Simulation summary

the aqueous conversion of [Hf(HO2)(O2)(OH)3(H2O)]²⁻ (distorted pentagonal bipyramidal, singlet, ligand bound by 3 O, protonated at O) to [Hf(HO2)2(OH)4]²⁻ (octahedral, singlet, ligand bound by 2 O, protonated at O ×2), balanced by liquid water; ligand, in any protonation state: peroxide by PBE0-D3(BJ)/SMD//B3LYP-D4 with no outer waters (remark: not checked against measurements) -> standard Gibbs energy change at 25 °C -0.6 kJ/mol
3-atom Pd cluster on the Ta(110) surface, energetically best arrangement flat on the substrate by r2SCAN+rVV10 -> shortest Pd-Pd distance within the cluster 2.87 Å, shortest distance to a surface Ta atom 2.56 Å, net Bader charge on the cluster -2.17 e, net Hirshfeld spin moment on the cluster 0.0 μB, adhesion energy against the free cluster frozen in this shape (positive if bound) 14.32 eV